Computed values

[r²SCAN+D4] hexagonal CaSb (space group P63/mmc, #194) (remark: doubtful): real refractive index (589 nm) = 2.244, extinction coefficient κ (λ = 589 nm) = 0.774
[DFT (PBEsol)] orthorhombic NbTaMo7 (space group Fmm2, #42): average DOS within approximately ±0.4 eV of the Fermi level = 0.533 states/eV per atom, GH = 116.5 GPa, isotropic Young's modulus in the Voigt–Reuss–Hill (VRH) scheme = 304.1 GPa, ω_max(Γ) of the simulation cell = 271.9 1/cm, mixing enthalpy with respect to I4/mmm NbMo8 and I4/mmm NbTa8 = -43.92 meV/atom, Hill-averaged Poisson ratio = 0.306
[hybrid DFT (HSE06)] tetragonal GdMnSi (space group P4/nmm, #129), point defect Sb_{Si}, on 1 of 8 sublattice sites (remark: doubtful: it includes the strain energy of another functional's geometry): substitution energy E_sub = -0.4 eV
[PET-OMat-S (machine-learned potential)] hexagonal LaNi4Au (space group P-6m2, #187), neutral point defect Vac_{La}, 36-atom cell, μi = μi(pure element): E_form = 4.1 eV
[DFT (PBEsol)] ScNi2B2C (space group I4/mmm), (100) surface, 6.7 Å film: average DOS within approximately ±0.2 eV of the Fermi level = 0.568 states/eV per atom
[DFT (r2SCAN)] monoclinic NiAg4Al5 (space group Pm, #6): average DOS within approximately ±0.4 eV of the Fermi level = 0.256 states/eV per atom
[DFT (r2SCAN)] monoclinic AgGaP2Se4S2 (space group C2, #5): CBM effective mass = 0.27 m₀
[DFT (PBEsol)] monoclinic Ba3Sr3Ta2N6 (space group Pm, #6): calculated bandgap energy = 0.8 eV
[DFT (r2SCAN)] In5P3As2 (space group C2), (100) surface, 14.1 Å film: electron affinity (EA) = 3.5 eV
[hybrid DFT (HSE06)] InCu3Au4Sn4 (space group C2/m), (100) surface, 6.6 Å film (remark: doubtful: the k-mesh, or the interpolation on it, may be too coarse): work function Φ = 4.3 eV
[hybrid DFT (HSE06)] orthorhombic ordered Sn0.5Ge0.5O2 (space group Pmmm, #47), (100) face, 7.6-Å-thick slab: calculated smallest direct gap = 2.102 eV
[DFT (PBEsol)] monoclinic YNbO4 (space group P2/c, #13): E_f = -3.3 eV/atom
[DFT (r2SCAN)] orthorhombic Nb3HfO8 (space group Pmmm, #47): lattice parameter a = 3.021 Å, lattice constant b = 6.865 Å, lattice constant c = 6.941 Å, ρ_calc = 6.752 g cm⁻³, mean nearest-neighbour (NN) spacing = 2.031 Å, avg. distance from Nb to its 6 NNs = 2.059 Å
[EAM (force field)] hexagonal TiCu3 (space group P63/mmc, #194), (10-10) face, 9.2-Å-thick slab: surface energy = 1.7 J/m²
[BEEF-vdW] monoclinic BeZnS2 (space group Cm, #8), (010) face, 7.2-Å-thick slab: ionization potential = 6.6 eV
[DFT (r2SCAN)] NiAsS (space group Pca21), (100) surface, 5.6 Å film: average DOS within approximately ±0.2 eV of the Fermi level = 0.544 states/eV per atom